With DD-PBE0, we obtain for fluorine incorporated in place of oxygen in an amorphous Ga-Zn-O network (Ga-to-Zn ratio of 1 to 5) (Fermi level at Ec, μ referenced to ½E[F2] and ½E[O2]) (remark: a learned potential made the glass; not checked against measurements; some of its traps are shallow in r2SCAN, and may ionise in a larger cell) a standard deviation over sites of the formation energy (charge -1) of 0.40 eV.
Calculations on the etch step (*Si)GeH2Cl → *SiH + GeHCl(g) (GeHCl leaving) on Si(111), with one H on each top Si atom (1.15 nm² cell) with r²SCAN+rVV10 (remark: this method missed its lab check on barriers; a lower path may exist; the products lie above the transition state; the saddle covers only part of the step) yield an activation barrier of 1.45 eV and an overall barrier (largest rise from any state to a later one, desorption included) of 1.68 eV.
With transition-state theory on rev-vdW-DF2//r²SCAN+rVV10, we obtain for the reaction O-H* + Ru(dmpd)2 → O-Ru(dmpd)* + Hdmpd (Ru(dmpd)2 = bis(2,4-dimethylpentadienyl)ruthenium) at a full inhibitor layer of acetic acid (bound by AcOH + OH* → C2H3O2* + H2O; 3.4 per nm²), less one molecule per cell, on non-crystalline SiO2 with 4.1 surface OH groups per square nanometer (1.45 nm² surface unit cell, gas-phase pressure of 10 Pa) (remark: not checked against measurements; a lower path may exist; a spectator ligand has slipped on or left its metal; an unconfirmed saddle; one patch of a glass that a learned potential made; the separated products may be too high; the slab has a lower form; with estimated vibrations) a log10 of the net rate per site in s⁻¹, ignoring competing reactions (150 °C) of -18.8, a log10 of the net rate per site in s⁻¹, ignoring competing reactions (250 °C) of -15.5 and a log10 of the net rate per site in s⁻¹, ignoring competing reactions (350 °C) of -13.3.
Calculations on tetrakis(tert-butoxo)hafnium adsorbed on a full inhibitor layer of butanethiol (bound by BuSH → C4H9S* + ½ H2; 6.1 per nm²) on bare Cu(111) (1.48 nm² cell) with rev-vdW-DF2//r²SCAN+rVV10 (remark: not checked against measurements) yield a molecular adsorption energy (negative if bound) of -0.51 eV.
With B2GP-PLYP-D3(BJ)//ωB97X-D3(BJ), we obtain for the gas-phase dissociative ionization e⁻ + MoO2EtCl → Mo(O)EtCl⁺ + O + 2 e⁻ (remark: not checked against measurements) a thermochemical threshold energy at 0 K of 14.12 eV.
With transition-state theory on rev-vdW-DF2//r²SCAN+rVV10, we obtain for the reaction [C2H3O2]* + HfCl4 → Cl* + [C2H3O2]HfCl3* at a full inhibitor layer of acetic acid (bound by AcOH + OH* → C2H3O2* + H2O; 4.1 per nm²), less one molecule per cell, on non-crystalline TiO2 with 4.1 surface OH groups per square nanometer (1.46 nm² surface unit cell, gas-phase pressure of 10 Pa) (remark: not checked against measurements; one patch of a glass that a learned potential made; the product can fall back, so it assumes a further step that takes 1 s; with estimated vibrations) a log10 of the net rate per site in s⁻¹, ignoring competing reactions (150 °C) of 1.1, a log10 of the net rate per site in s⁻¹, ignoring competing reactions (250 °C) of -1.4 and a log10 of the net rate per site in s⁻¹, ignoring competing reactions (350 °C) of -3.4.
With r2SCAN, we obtain for a Ga atom (bonded to 5 O; 3.14 Å from the defect) at interstitial H (charge +1; as a hydroxyl; nearest metals Ga at 2.4 Å, Zn at 2.6 Å, Ga at 2.6 Å, In at 2.7 Å and In at 2.7 Å) in a-InGaZnO4 (cooling rate 270 K/ps) (remark: not checked against measurements; a learned potential made the glass; without the cell's charged background, about 0.2 eV higher per unit of positive charge; with the core hole its sign may differ) an initial-state Ga 1s binding-energy shift (relative to its element's mean in the defect-free film) of 0.31 eV and an initial-state Ga 1s binding-energy shift (relative to the same atom without the defect) of 0.14 eV.
With r²SCAN+rVV10//rev-vdW-DF2, we obtain for SiICH3* → CH3* + SiI* on Si-terminated tetragonal WSi2(112) (remark: not checked against measurements) a reaction energy (each species adsorbed separately) of -0.22 eV.
With PBEsol, we obtain for the Ruddlesden-Popper phase Ba3Sn2O7 (stress-free, space group I4/mmm, the ideal Ruddlesden-Popper cell's axes a ≤ b, single domain at 0 K and fixed strain) (remark: not checked against measurements) a permittivity between fields of ±1 MV/cm (along b) of 22.2, a polarization induced by 1 MV/cm (along b) of 1.88 μC/cm² and an energy density stored at 1 MV/cm (along b) of 0.94 J/cm³.
Calculations on gaseous GeMe3(NEtMe) (name: (ethylmethylamino)trimethylgermane) with binary-encounter-Bethe (BEB) theory on Hartree-Fock orbitals with an ωB97M-V threshold (remark: not checked against measurements) yield a total electron-impact ionization cross section at 8 eV of 0.0665 Å², a total electron-impact ionization cross section at 10 eV of 0.487 Å², a total electron-impact ionization cross section at 12 eV of 1.03 Å², a total electron-impact ionization cross section at 15 eV of 2.73 Å², a total electron-impact ionization cross section at 20 eV of 7.80 Å² and a total electron-impact ionization cross section at 30 eV of 15.2 Å².
Calculations on the reaction O-H* + Si(nPr)(OMe)3 → O-Si(nPr)(OMe)2* + MeOH (Si(nPr)(OMe)3 = trimethoxy(propyl)silane) on O-terminated TiN(111) with 1 ML O on the sites of the next N layer and H on 1/3 of the O atoms (0.93 nm² surface unit cell, gas-phase pressure of 10 Pa) with transition-state theory on optB88-vdW//r²SCAN+rVV10 (remark: not checked against measurements) yield a Arrhenius activation energy of desorption of the gaseous product (250 °C) of 0.57 eV and a log10 of the rate constant of desorption of the gaseous product in s⁻¹ (250 °C) of 10.0.
With HSE06, we obtain for O on Se's site in free-standing monolayer GaSe (remark: not checked against measurements) a formation energy when neutral (from O2 gas and solid Se) of -1.05 eV.
Calculations on the gas-phase reaction [Y(NEt2)3]2 → 2 Y(NEt2)3 with ωB97M(2)//PBE0-D3(BJ) (remark: not checked against measurements) yield a dissociation enthalpy at 298 K of 221.6 kJ/mol.
Calculations on the elementary step SiHF2* + * → SiF2* + H* on Mo(321) with RPBE//rev-vdW-DF2 yield an activation barrier from the adsorbed reactant of 0.15 eV.
With transition-state theory on rev-vdW-DF2//r²SCAN+rVV10, we obtain for the reaction Ru(tmm)(CO)3 → Ru(tmm)(CO)2* + CO* (Ru(tmm)(CO)3 = tricarbonyl(trimethylenemethane)ruthenium) at a full inhibitor layer of trimethoxy(propyl)silane (bound by Si(nPr)(OMe)3 → SiC5H13O2* + CH2O* + ½ H2; 2.0 per nm²) on clean (110) surface of tungsten (1.48 nm² surface unit cell, gas-phase pressure of 10 Pa) (remark: not checked against measurements; a spectator ligand has slipped on or left its metal; from a constrained structure, not a true saddle; other bonds change too; the inhibitors move aside, over an unknown barrier; the top may be a constrained point on the way into the layer; with estimated vibrations) a log10 of the reverse rate constant in s⁻¹ (250 °C) of 0.5.
Calculations on gaseous CuF (10 Pa in 100 Pa of N2) with unimolecular rate theory on ωB97M-V//PBE0-D3(BJ) (remark: this method missed its lab check on main-group rates) yield a log10 of an upper bound on the total one-step unimolecular decomposition rate in s⁻¹ (100 °C) of -50.5, a log10 of an upper bound on the total one-step unimolecular decomposition rate in s⁻¹ (200 °C) of -38.4, a log10 of an upper bound on the total one-step unimolecular decomposition rate in s⁻¹ (300 °C) of -30.6 and a log10 of an upper bound on the total one-step unimolecular decomposition rate in s⁻¹ (400 °C) of -25.0.